Crystal & Case & Method & Remark & Result \\
\hline
Si(001)-(2×1):Cl at an in-plane strain of −1.5% & reaction GeH4(g) + Cl* → H* + GeH3Cl(g) (exchange with a surface group; the two bonds swap partners) at a surface Si atom, periodic surface cell, 2.29 nm² & transition-state theory on HSE06-D3(BJ)//r2SCAN+rVV10 & not checked against measurements & log₁₀ of the rate of crossing the barrier from the gas, per free site, in s⁻¹, at p = 1 Torr and T = 400 °C -8.4; log₁₀ of the rate of crossing the barrier from the gas, per free site, in s⁻¹, at p = 1 Torr and T = 600 °C -5.7; log₁₀ of the rate of crossing the barrier from the gas, per free site, in s⁻¹, at p = 1 Torr and T = 800 °C -4.0; log₁₀ of the rate of crossing the barrier from the gas, per free site, in s⁻¹, at p = 1 Torr and T = 1000 °C -2.8 \\
α-cristobalite SiO2(101) with 4.9 single silanols per nm² & etch step (*O)2GeF2 + HCl(g) → (*O)GeClF2 + *OH (HCl breaking the Ge-O back bond; once the site has reacted with 1 HF; Ge in place of the reacting Si atom), 1.63 nm² cell & transition-state theory on r2SCAN+rVV10 & this method missed its lab check on barriers & base-10 logarithm of the reaction rate in s⁻¹ per unoccupied site, starting from the gaseous reactant at 1 Torr and 25 °C -5.4; base-10 logarithm of the reaction rate in s⁻¹ per unoccupied site, starting from the gaseous reactant at 1 Torr and 250 °C -2.1; base-10 logarithm of the reaction rate in s⁻¹ per unoccupied site, starting from the gaseous reactant at 1 Torr and 600 °C -0.2; log₁₀[k(25 °C)/s⁻¹] for reaction from the adsorbed complex -2.2; log₁₀[k(250 °C)/s⁻¹] for reaction from the adsorbed complex 4.0; log₁₀[k(600 °C)/s⁻¹] for reaction from the adsorbed complex 7.2 \\
Ge(110), with one H on each top Ge atom & etch step (*Ge)(*GeH)2GeH + HF(g) → (*Ge)(*GeH)2GeF + H2(g) (HF replacing H), 1.36 nm² cell & transition-state theory on HSE06-D3(BJ)//r2SCAN+rVV10 with a ωB97M-V cluster correction & r2SCAN+rVV10 missed its lab check on barriers & base-10 logarithm of the reaction rate in s⁻¹ per unoccupied site, starting from the gaseous reactant at 1 Torr and 25 °C -21.2; base-10 logarithm of the reaction rate in s⁻¹ per unoccupied site, starting from the gaseous reactant at 1 Torr and 250 °C -10.6; base-10 logarithm of the reaction rate in s⁻¹ per unoccupied site, starting from the gaseous reactant at 1 Torr and 600 °C -4.9; log₁₀[k(25 °C)/s⁻¹] for reaction from the adsorbed complex -14.2 \\
hydrogen-passivated silicon (001) surface with 2×1 periodicity & reaction SiH3(g) + H* → SiH4(g) (abstraction by a radical) at a surface Ge atom next to Ge, periodic surface cell, 2.36 nm² & transition-state theory on RPBE//r2SCAN+rVV10 & r2SCAN+rVV10 missed its lab check on barriers & log₁₀ of the rate of crossing the barrier from the gas, per free site, in s⁻¹, at p = 1 Torr and T = 400 °C 1.4; log₁₀ of the rate of crossing the barrier from the gas, per free site, in s⁻¹, at p = 1 Torr and T = 600 °C 2.0; log₁₀ of the rate of crossing the barrier from the gas, per free site, in s⁻¹, at p = 1 Torr and T = 800 °C 2.4; log₁₀ of the rate of crossing the barrier from the gas, per free site, in s⁻¹, at p = 1 Torr and T = 1000 °C 2.7 \\
otherwise H-covered diamond(001)-2×1 & reaction H(g) + CH3* → CH2* + H2(g) (abstraction by a radical) at a surface C atom, adjacent C-H group, surface supercell of 1.01 nm² & transition-state theory on ωB97M-V//r2SCAN+rVV10 & r2SCAN+rVV10 missed its lab check on barriers & log₁₀ of the rate of crossing the barrier from the gas, per free site, in s⁻¹, at p = 1 Torr and T = 700 °C 3.3; log₁₀ of the rate of crossing the barrier from the gas, per free site, in s⁻¹, at p = 1 Torr and T = 900 °C 3.6; log₁₀ of the rate of crossing the barrier from the gas, per free site, in s⁻¹, at p = 1 Torr and T = 1100 °C 3.9 \\
amorphous Si3N4 with 4.3 F and 4.3 NH per nm² & etch step (*N)2SiF2 + HCl(g) → (*N)SiClF2 + *NH (HCl breaking the Si-N back bond; once the site has reacted with 1 HF), at the Si that starts bonded to F at 1.58, F at 1.58, N at 1.72 and N at 1.74 Å, whose 1.72 Å bond breaks, 1.16 nm² cell & transition-state theory on HSE06-D3(BJ)//r2SCAN+rVV10 & r2SCAN+rVV10 missed its lab check on barriers; its edge-sharing tetrahedra may be unusually reactive; one patch of a glass that a learned potential made; one site of one small amorphous model; the surface is metastable, as it has a lower form & base-10 logarithm of the reaction rate in s⁻¹ per unoccupied site, starting from the gaseous reactant at 1 Torr and 25 °C -11.6; base-10 logarithm of the reaction rate in s⁻¹ per unoccupied site, starting from the gaseous reactant at 1 Torr and 250 °C -5.7; base-10 logarithm of the reaction rate in s⁻¹ per unoccupied site, starting from the gaseous reactant at 1 Torr and 600 °C -2.4; log₁₀[k(25 °C)/s⁻¹] for reaction from the adsorbed complex -7.2; log₁₀[k(250 °C)/s⁻¹] for reaction from the adsorbed complex 1.0; log₁₀[k(600 °C)/s⁻¹] for reaction from the adsorbed complex 5.2 \\